First-principles data

crystal & space group & method & near-Fermi-level density of states (DOS, window half-width ≈ 0.4 eV) [states/eV per atom] \\
\hline
trigonal Sn₃Bi₂Se₆ & P3̄1m & SOGGA & 0.143 \\